First-principles data

single O₂ molecule in an interstitial position in low-density (4.75 g/cm³) amorphous InGaZnO₄, site bordering a void, geometry at charge 0: spin-triplet O₂, both O atoms without metal bonds
functional: HSE06
remark: a learned potential made the glass; not checked against measurements, and a related check on crystals missed; one site in one model
E_CBM - E(0/-2): -0.10 eV
E_CBM - E(0/-1): -0.01 eV
E_CBM - E(-1/-2): -0.20 eV

quartz (silicon(IV) oxide) (P3₂21), vacancy–P complex (V_O–P_Si), total magnetization (μB): 0 for q = +3, 1 for q = +2, metastable minimum for q = +3
functional: DD-r2SCAN
remark: the pair isn't bound at some charges; an unsure charge correction; such values missed their lab check
Franck–Condon relaxation energy in charge state +3 after a vertical transition from charge state +2: 2.66 eV
electron–phonon coupling strength (Huang–Rhys factor) in charge state +3, from the geometry of charge state +2: 75
effective phonon energy at charge +3, +3/+2 configuration coordinate: 32 meV
Franck–Condon relaxation energy in charge state +2 after a vertical transition from charge state +3: 3.51 eV
electron–phonon coupling strength (Huang–Rhys factor) in charge state +2, from the geometry of charge state +3: 75
effective phonon energy at charge +2, +3/+2 configuration coordinate: 44 meV